First-principles data

Within harmonic transition-state theory on r²SCAN+rVV10//rev-vdW-DF2, CH_ad → C$_{ad}$ + H_ad on the (111) surface of Ni (remark: the same calculation in rev-vdW-DF2 missed its lab check on barriers) is found to have a log10 of the forward rate constant in s⁻¹ (200 °C) of 1.0, a log10 of the forward rate constant in s⁻¹ (300 °C) of 3.2, a log10 of the forward rate constant in s⁻¹ (400 °C) of 4.7 and a log10 of the backward rate constant in s⁻¹ (300 °C, per site at unit coverages) of 6.3.
dissociative ionization of gaseous BOBr into BBr + O⁺ + 2 e⁻ by electron impact was studied in B2GP-PLYP-D3(BJ)//ωB97X-D3(BJ) (remark: not checked against measurements), where its thermochemical threshold energy at 0 K equals 22.04 eV.
L21 Ru$_2$NbAl (orientation-averaged, single crystal, diffuse surface scattering (p = 0)) was studied in r²SCAN + a Boltzmann size-effect model (remark: not checked against measurements; its bulk resistivity comes from a calculation that missed its lab check; it has a gap in HSE06, so may be no metal), where its square-wire resistivity at 295 K (5 nm wide) equals 495 μΩ cm, its square-wire resistivity at 295 K (10 nm wide) equals 275 μΩ cm, its square-wire resistivity at 295 K (20 nm wide) equals 163 μΩ cm and its square-wire resistivity at 295 K (50 nm wide) equals 93.5 μΩ cm.
An Au$_{\mathrm{i}}$ center in β-Si$_3$N$_4$ in P6$_3$/m (charge -1, atom: N with 3 Si at 1.72 to 1.77 Å, 4.4 Å from the defect) was studied in HSE06 ΔSCF on r²SCAN geometries (remark: such values missed their lab check), where its core-level N 1s binding-energy shift (relative to the same site in the perfect crystal) equals -0.58 eV and its core-level N 1s binding-energy shift (relative to the mean over N's sites in the perfect crystal) equals -0.88 eV.
Within HSE06-D3(BJ)//r²SCAN+rVV10, the etch step (*O)2SiF2 + CF4(g) → (*O)SiF3 + *OCF3 (CF4 breaking the Si-O back bond; once the site has reacted with 1 HF) on noncrystalline SiO$_2$ surface with 4.1 OH per 100 Å² (cleavage of the 1.61 Å bond of the Si initially coordinated by F at 1.57 and 1.58 Å and O at 1.60 and 1.61 Å, cell area 1.45 nm²) (remark: r2SCAN+rVV10 missed its lab check on barriers; one patch of a glass that a learned potential made; one site of one small amorphous model; the surface is metastable, as it has a lower form) is found to have an activation barrier (from the adsorbed state) of 3.17 eV, a transition-state energy (relative to the separated reactants) of 2.97 eV, a reverse barrier of 3.24 eV and an overall barrier (largest rise from any state to a later one) of 3.17 eV.
the surface reaction CH$_3$N_ads → CH$_2$N_ads + H_ads on tetragonal MoSi$_2$(110) terminated by both Mo and Si atoms was studied in r²SCAN+rVV10//rev-vdW-DF2 (remark: not checked against measurements), where its reaction energy (each species adsorbed separately) equals 0.44 eV.
The reaction RuO4 → RuO3* + O* at a full inhibitor layer of 1-hexyne (bound by BuCCH → C6H9* + ½ H2; 6.1 per nm²), less one molecule per cell, on bare Cu(111) surface (slab cell with a surface area of 1.48 nm²) was studied in r²SCAN+rVV10 (remark: not checked against measurements; from a constrained structure, not a true saddle), where its transition-state energy (relative to the separated reactants) equals -3.36 eV, its activation barrier (from the adsorbed state) equals 0.33 eV and its shift of the transition-state energy by the inhibitor (inhibited less uninhibited surface, each at its best site) equals -0.55 eV.
Within ωB97M-V//ωB97X-D3(BJ), the gas-phase dissociation AlMe2(Me-amd) → AlMe(Me-amd) + CH3 (Me-amd: N,N'-dimethylacetamidinato) (remark: not checked against measurements) is found to have a bond dissociation energy at 0 K of 3.78 eV.
missing oxygen atom in amorphous In-Zn oxide with an In-to-Zn atomic ratio of 1:1 (realization no. 2 of the 162-atom cell) was studied in DD-PBE0 + transition-state theory with r²SCAN prefactors (remark: a learned potential made the glass; not checked against measurements), where its log10 of the defect's diffusivity in cm²/s (charge +2, at 100 °C) equals -20.4, its log10 of the defect's diffusivity in cm²/s (charge +2, at 200 °C) equals -16.7, its log10 of the defect's diffusivity in cm²/s (charge +2, at 300 °C) equals -14.2 and its log10 of the defect's diffusivity in cm²/s (charge +2, at 400 °C) equals -12.5.
an individual Rh atom on the (211) surface of W was studied in DFT-PBEsol, where its energy change on exchange with a surface atom equals 0.977 eV.
the gas-phase reaction Cd(NH2)2 → Cd(NH2) + NH2 was studied in a collision-limit estimate on ωB97M(2)//PBE0-D3(BJ) (remark: not checked against measurements), where its log10 of an upper bound on the high-pressure rate constant in s⁻¹ (200 °C) equals -14.5, its log10 of an upper bound on the high-pressure rate constant in s⁻¹ (300 °C) equals -8.8 and its log10 of an upper bound on the high-pressure rate constant in s⁻¹ (400 °C) equals -4.9.
The etch step (*NH)(*O)SiF2 + HF(g) + H2O(g) → (*O)SiF3···*NH2 + H2O(g) (HF adding across the Si-N back bond, with H2O as the proton's relay; once the site has reacted with 1 HF) on a-Si$_2$N$_2$O slab carrying 1.7 NH$_2$, 3.4 OH and 3.4 NH per nm² of surface (initial-state bond distances at the Si site: 1.58 and 1.60 Å to F, 1.62 Å to O, 1.68 Å to N, surface cell of 1.18 nm²) was studied in transition-state theory on rev-vdW-DF2//r²SCAN+rVV10 (remark: r2SCAN+rVV10 missed its lab check on barriers; a lower path may exist; its edge-sharing tetrahedra may be unusually reactive; one patch of a glass that a learned potential made; one site of one small amorphous model; the surface is metastable, as it has a lower form), where its log10 of the rate constant of crossing the barrier in s⁻¹ (from the adsorbed state, 25 °C) equals -8.9, its log10 of the rate constant of crossing the barrier in s⁻¹ (from the adsorbed state, 250 °C) equals -0.1 and its log10 of the rate constant of crossing the barrier in s⁻¹ (from the adsorbed state, 600 °C) equals 4.5.
the gas-phase reaction Si(OCH3)3(CH2CH2CH3) + Si(OH)(CH3)(OSiH3)2 → Si(CH3)(OSiH3)2(OSi(OCH3)2(CH2CH2CH3)) + CH3OH (second reactant: a molecular model of a silanol beside a methyl; surface modeled: a low-k organosilicate) was studied in ωB97M-V//ωB97X-D3(BJ) (remark: not checked against measurements), where its activation enthalpy at 298 K (from separated reactants, singlet path) equals 48.1 kJ/mol.
Within rev-vdW-DF2, Mo(NH)(CO) on Mo/N-terminated β-Mo$_2$N(001) is found to have a shortest bond from adsorbate Mo to surface N of 2.01 Å, a shortest bond from adsorbate Mo to surface Mo of 2.50 Å, a shortest bond from adsorbate C to surface Mo of 2.31 Å, a shortest bond from adsorbate O to surface Mo of 2.21 Å, a shortest bond from adsorbate N to surface Mo of 2.19 Å and a Mo-C bond length within the adsorbate of 2.02 Å.
gaseous RuH(CH2CHCHCH2)Cl(CO)2 was studied in ωB97X-D3(BJ) (remark: a species has a lower, rearranged form), where its dipole moment equals 5.59 D.
Within DFT (LDA), monoclinic (P21/c) Hf0.5Zr0.5O2 with Ge on 6.25% of the cation sites (clamped to the polar phase's (001) plane at -3% biaxial strain, in its own lowest orientation, one quasi-random Hf15Zr15Ge2O64 cell) (remark: not checked against measurements) is found to have a mean static permittivity (at fixed strain) of 17.7, a static permittivity normal to the film (at fixed strain, with its long axis along the film's normal and its twofold axis in the film's plane) of 15.1, a mean optical permittivity of 5.16, a lowest principal static permittivity (at fixed strain) of 14.9, a middle principal static permittivity (at fixed strain) of 18.5 and a highest principal static permittivity (at fixed strain) of 19.7.
polar orthorhombic (Pca21) Hf$_{0.5}$Zr$_{0.5}$O$_2$ with Te on 3.12% of the cation sites (fully relaxed, one Zr$_{16}$Hf$_{15}$TeO$_{64}$ special quasirandom structure (SQS), single-domain, x_1 along the long axis and x_3 along P, with P referenced to fluorite) was studied in DFT-HSE06 (remark: not checked against measurements), where its elastic constant C11 equals 357 GPa, its elastic constant C22 equals 399 GPa, its elastic constant C33 equals 393 GPa, its elastic constant C23 equals 128 GPa, its elastic constant C13 equals 102 GPa and its elastic constant C12 equals 138 GPa.
[In(CH$_3$N$_5$)(OH)(H$_2$O)$_4$]2+ (solvent: water) (octahedral, singlet, ligand bound by 1 ring N, protonated at ring N; ligand, in any protonation state: 5-aminotetrazolate) was studied in B3LYP-D4/C-PCM with no outer waters, where its bond length from In to the ligand's ring N equals 2.227 Å, its bond length from In to hydroxide equals 2.064 Å, its shortest bond length from In to water equals 2.244 Å and its longest bond length from In to water equals 2.251 Å.
a hydroxylated β-Ga$_2$O$_3$(010) slab with terminal and bridging OH densities of 5.8 and 5.8 nm⁻², respectively, plus 4.4 adsorbed HCl per nm² (A = 1.37 nm² per surface cell) was studied in HSE06//r²SCAN+rVV10, where its highest occupied level of the slab's upper half (relative to vacuum) equals -8.24 eV and its lowest unoccupied level of the slab's upper half (relative to vacuum) equals -4.18 eV.
Within r²SCAN+rVV10, Al-substituted polar orthorhombic ZrO$_2$ with Al on 6.25% of cation sites and 1.56% of the O sites vacant to compensate it ((001) thin film under -1% biaxial strain, one quasirandom Zr$_{30}$Al$_2$O$_{63}$ supercell) is found to have a mean Bader charge of Al of 2.59 e, a mean Bader charge of Zr of 2.69 e and a mean Bader charge of O of -1.36 e.
gaseous HfCp2Cl2⁺ (doublet, cation of: dichlorobis(cyclopentadienyl)hafnium) was studied in ωB97X-D3(BJ), where its Cp-Hf-Cp angle equals 119 degrees.
Pd_ad on Si-terminated PdSi(011) (MnP prototype) (unreconstructed, termination with the lowest surface energy) was studied in DFT-r2SCAN (remark: not checked against measurements; this ideal face wouldn't be stable in equilibrium), where its Vineyard attempt frequency (along [100]) equals 10 THz and its magnitude of the saddle's imaginary frequency (along [100]) equals 0.9 THz.
Within DFT-r2SCAN, a peroxide defect formed by hole self-trapping (charge state +2) in amorphous In-Ga-Zn-O (In:Ga:Zn = 1:1:4) (charge +2, as a peroxide ion, with O bonded to Zn at 1.97 Å, Zn at 2.01 Å, and O bonded to Zn at 1.95 Å, Zn at 1.95 Å) (remark: a learned potential made the glass) is found to have a O-O bond length of 1.488 Å, a highest harmonic wavenumber of the defect's atoms, with the host held of 852 cm-1 and a mean Bader charge of that O of -0.70 e.
SiHCl_ads → SiCl_ads + H_ads on silicon-terminated Mo$_5$Si$_3$(110) was studied in r²SCAN+rVV10//rev-vdW-DF2 (remark: the same calculation in rev-vdW-DF2 missed its lab check), where its activation barrier from the adsorbed reactant equals 0.44 eV.